Computed values

An O atom (of a hydroxyl; neighbours Zn at 1.91 Å (which has 4 O), Zn at 1.95 Å (4 O), Zn at 2.07 Å (4 O); H at 1.017 Å; 1.02 Å from the defect) at interstitial H (charge +1; as a hydroxyl; nearest metals Zn at 2.2 Å, Zn at 2.4 Å, Zn at 2.5 Å, Ga at 2.7 Å and Zn at 2.9 Å) in amorphous Ga-Zn oxide (Ga:Zn = 2:1) (1 eV broadening, energy scale calibrated to ZnO's measured peak) was studied in r2SCAN with half a core hole (remark: such values missed their lab check; a learned potential made the glass), where its E_onset (O K-edge, σ = 0.25 Mb) equals 533.54 eV, its center of gravity of the O K-edge absorption from 528 to 548 eV equals 540.74 eV, its oxygen K-edge absorption peak energy (1st of 2 peaks) equals 536.9 eV and its position of the 2nd of 2 oxygen K-edge absorption peaks equals 541.3 eV.
the vapor-phase conversion of Pt(CH3)2(CO) into Pt(CH3)2(NH2)2(CO) via N2H4 oxidative addition was studied in ωB97X-D3(BJ), where its q_Hirshfeld(Pt) in the first reactant equals 0.26 e, its interatomic distance of the second reactant's N–N bond involved in the reaction equals 1.42 Å, its Mayer bond order of the reactive nitrogen–nitrogen bond in reactant 2 equals 1.08 and its q_Hirshfeld(N) at the reaction site in reactant 2 equals -0.23 e.
A Ga atom (neighbours O at 1.85, 1.87 and 1.87 Å; H at 1.58 Å; nearest metal Ga at 2.88 Å; 1.58 Å from the defect) at interstitial H (charge -1; as H on metal; nearest metals Ga at 1.6 Å, In at 2.3 Å, In at 2.9 Å, In at 3.5 Å and In at 3.6 Å) in amorphous In-Ga-O with In:Ga = 2:1 was studied in LAK on r2SCAN geometries (remark: such values missed their lab check; a learned potential made the glass; usually not the lowest form at this charge; includes a lasting rearrangement of the glass), where its ⁷¹Ga NMR quadrupolar coupling parameter C_Q equals -22.5 MHz and its asymmetry parameter η of the electric field gradient tensor equals 0.53.
C_i in zinc blende Ge0.5Si0.5 (ordered structure, charge state +1, 1 unpaired electron, free-carrier scattering neglected, defect concentration 1 × 10²⁰ cm⁻³) was studied in PBEsol (partly with r2SCAN force constants) + T-matrix and Boltzmann transport (remark: the same calculation in r2SCAN missed its lab check on dopants that give free carriers; leaves out scattering by the defect's spin or reorientation; from a small supercell, whose images affect the defect strongly; the real, disordered material conducts heat much less well), where its average defect scattering rate of 0.5 THz phonons from the force-constant difference alone equals 0.058 ns⁻¹, its average defect scattering rate of 1 THz phonons from the force-constant difference alone equals 1.3 ns⁻¹, its average defect scattering rate of 1.5 THz phonons from the force-constant difference alone equals 28 ns⁻¹, its average defect scattering rate of 2 THz phonons from the force-constant difference alone equals 89 ns⁻¹, its average defect scattering rate of 3 THz phonons from the force-constant difference alone equals 66 ns⁻¹ and its average defect scattering rate of 4 THz phonons from the force-constant difference alone equals 60 ns⁻¹.
the monoanion [Au(NO3)(OH)]⁻ in water solution (linear, singlet, ligand bound by 1 O; ligand, in any protonation state: nitrate) was studied in ωB97M-V/SMD//B3LYP-D4 with 12 explicit outer waters, where its sum of IAO charges on the outer-shell water molecules equals -0.23 e.
an N vacancy with added H and F near the interface of Al2O3 on GaN(0001) (1.5 Å deep in GaN, interface 1, Ga-face (0001) GaN/Al2O3) was studied in DFT-r2SCAN (remark: one site in one model; the defect moves or rebonds away from this site; includes a wider rearrangement of the stack; its depth differs with its charge; not checked against measurements), where its passivation ΔE referenced to molecular H2 and F2, midgap Fermi level of GaN, negative if exothermic equals -3.08 eV and its passivation reaction energy (negative if exothermic) from HF (Fermi level at mid-gap of GaN) equals -0.27 eV.
Within HSE06 on r2SCAN geometries, an O atom (bonded to 3 In and 1 Ga; 3.94 Å from the defect) at interstitial H (charge +1; as a hydroxyl; nearest metals Ga at 2.5 Å, In at 2.5 Å, Ga at 2.7 Å, In at 2.7 Å and Ga at 3.0 Å) in amorphous In-Ga-O with In:Ga = 3:1 (remark: such values missed their lab check; a learned potential made the glass; includes a lasting rearrangement of the glass) is found to have a C_Q(¹⁷O) of 2.44 MHz.
a single Co atom adsorbed on the Pt(111) surface at a biaxial tensile strain of 1.5% was studied in transition-state theory on PBEsol (remark: not checked against measurements), where its single-path hopping rate in the most favourable direction at 25 °C equals 1e+08 s⁻¹, its single-path hopping rate in the most favourable direction at 100 °C equals 8.5e+08 s⁻¹, its single-path hopping rate in the most favourable direction at 250 °C equals 9.6e+09 s⁻¹ and its single-path hopping rate in the most favourable direction at 400 °C equals 3.7e+10 s⁻¹.
the reaction N2H4* → 2 NH2* on Ir(211) precovered with 1.6 (MeCp) per nm² (surface cell area 1.82 nm²) was studied in harmonic transition-state theory on RPBE//rev-vdW-DF2 (remark: any barrier to entering the layer is left out), where its log10 of the reactive sticking probability at 300 °C, assuming no blocking by the layer equals 0.0.
An O atom (bonded to 2 In and 1 Ga; 2.33 Å from the defect) at an O vacancy (charge +2; the missing O was bonded to 2 In and 1 Ga; nearest metals Ga at 2.1 Å, In at 2.2 Å, In at 2.4 Å, Ga at 2.9 Å and Ga at 3.4 Å) in amorphous In-Ga oxide (In:Ga = 1:2) was studied in DFT-r2SCAN (remark: not checked against measurements; a learned potential made the glass; without the cell's charged background, about 0.2 eV higher per unit of positive charge; with the core hole its sign may differ), where its O 1s binding energy shift in the initial-state approximation, relative to the O mean in the pristine film equals -0.49 eV and its initial-state ΔBE(O 1s) vs. the same atom without the defect equals 0.24 eV.
Within ωB97M-V/C-PCM//B3LYP-D4, the aqueous cleavage of the Ti-N bond of Ti(NH2)3-NHTi(NH2)3 (a cluster model of a nitrogen-rich nitride of Ti) by HO2⁻ (keeping its O-O bond) (extra explicit H2O: 3, etchant: 1 mol/L, path: alternative to lowest found, mechanism: metal binds incoming group first) (remark: this method missed its lab check; the metal has fewer neighbors than in many solids, so may react far more easily than its film; the metal may hold too few waters; ωB97M-V's barriers on metals are below measured ones; forms with a further bridge, which can be much lower, were left out) is found to have a maximum Gibbs energy rise from the reactants or any minimum to a later transition state at 25 °C of 34.7 kJ/mol.
Within r2SCAN ΔSCF, the N_O–Ga_Al pair in α-alumina (charge +3, atom: N with 2 O at 1.49 to 1.51 Å and 3 Al at 2.09 to 2.28 Å, part of the defect) (remark: such values missed their lab check) is found to have a N 1s XPS chemical shift vs. N on the O site (q = -1) of 8.86 eV, an initial-state contribution to the N 1s core-level shift relative to substitutional N on the O site in charge state -1 of 9.13 eV and a N 1s XPS shift due to final-state effects (referenced to nitrogen substituting for oxygen in the -1 charge state) of -0.27 eV.
An O atom (of a hydroxyl; neighbours Ga at 1.92 Å (which has 4 O), In at 2.17 Å (6 O), In at 2.46 Å (6 O); H at 0.998 Å; 1.0 Å from the defect) at interstitial H (charge +1; as a hydroxyl; nearest metals Ga at 2.5 Å, In at 2.6 Å, Ga at 2.6 Å, In at 2.7 Å and In at 2.8 Å) in amorphous multicomponent oxide with In, Ga and Zn cations in a mole ratio of 3:2:1 was studied in LAK ΔSCF on r2SCAN geometries (remark: a learned potential made the glass; without the cell's charged background, about 0.2 eV higher per unit of positive charge), where its ΔEB(O 1s) with respect to the pristine-film O average equals 1.57 eV.
Within r2SCAN on r2SCAN+rVV10 geometries, one Kr atom in amorphous Sc2O3 network (at one cell's bottleneck, in a ring of 5 Sc and 5 O atoms, centred 1.99 Å from the nearest atom of the undisturbed glass, closest contact Kr to O 2.43 Å) (remark: not checked against measurements; a learned potential made the glass; bonds of the glass change; a lower path may be missing) is found to have an activation energy for permeation, from the gas phase to the top of the easiest path through the glass of 6.01 eV and an activation energy for diffusion, from the most stable site to the top of the easiest path through the glass of 2.95 eV.
Ru substituting for Ni at the (101) twin boundary in MnP-type NiSi (one solute atom per 1.01 nm²) was studied in RPBE (remark: not checked against measurements; the fracture surfaces are metastable), where its solute-induced change in the work of separation per solute atom in the Rice-Wang model, lowest-energy site on either fracture surface (negative = embrittling) equals -0.37 eV.
perovskite BaZrO3:In,F (1 In_Zr + 1 F_O per 8 f.u.) (most stable of the arrangements considered, mechanically free, symmetry Pm) was studied in r2SCAN+rVV10 (remark: not checked against measurements; its symmetry isn't settled), where its oxygen character of the valence-band-edge states equals 0.87, its indium character of the valence-band-edge states equals 0.09, its Zr contribution to the conduction band minimum equals 0.90, its Ba contribution to the conduction band minimum equals 0.06 and its O contribution to the conduction band minimum equals 0.05.